Calculated properties

With rev-vdW-DF2//r²SCAN+rVV10, we obtain for the reaction MoO2Cl* + H2 → MoHOCl(OH)* on wurtzite CoO(0001) with 5.7 bridging OH per nm² (a model of cobalt's native oxide), carrying the product of MoO2Cl2 → MoO2Cl* + Cl* (1.40 nm² cell) (remark: not checked against measurements; other bonds change too; this method nearly closes the oxide's gap) a transition-state energy relative to the adsorbed state of 1.47 eV, a transition-state energy relative to the separated reactants of 1.42 eV and a ΔE, separated reactants → adsorbed products of 0.21 eV.
With r²SCAN+rVV10, we obtain for the reaction Ru(C6H6)(chd) → Ru(C6H6)* + chd (Ru(C6H6)(chd) = (benzene)(1,3-cyclohexadiene)ruthenium) on TiN(111), with a full layer of O in the places of the next N, and H on one O in three (0.93 nm² cell) (remark: this method missed its lab check on barriers; crowded by its periodic images; its electronic state is in doubt) a transition-state energy relative to the adsorbed state of 2.71 eV and a transition-state energy relative to the separated reactants of 1.75 eV.
With optB88-vdW//r²SCAN+rVV10, we obtain for the reaction HfCl4 → HfCl4 (which only trades Cl with the surface, and is left with no bond to it) on Cu(100) with a c(2×2) Cl overlayer at half-monolayer coverage in fourfold hollows (1.01 nm² cell) (remark: r2SCAN+rVV10 missed its lab check on barriers) a transition-state energy relative to the adsorbed state of 1.12 eV and a transition-state energy relative to the separated reactants of 0.59 eV.
With HSE06-D3(BJ)//r²SCAN+rVV10, we obtain for the reaction B2H6 → B2H5* + H* (with further changes of bonds) on germanium (100) surface, 2×1 dimer reconstruction, with one hydrogen atom on each dimer atom (1.28 nm² cell) (remark: r2SCAN+rVV10 missed its lab check on barriers; a lower path may exist) a transition-state energy relative to the adsorbed state of 3.09 eV and a transition-state energy relative to the separated reactants of 2.81 eV.